Calculated properties

HSE predicts that tetragonal TiZnMg₂ (P4/mmm) has a K0 of 69 GPa.
PET-OMat-S (machine-learned potential) predicts that hexagonal Sr₂Ni₄Mg₃Zn₃ (P6/mmm) has a K0 of 60 GPa.
PET-OMAD-S (machine-learned potential) gives Cs2K2Mg4Sb3As (I4mm) a K0 of 20 GPa.
SevenNet-l3i5 (machine-learned potential) gives double perovskite barium zinc tungstate a K0 of 122 GPa.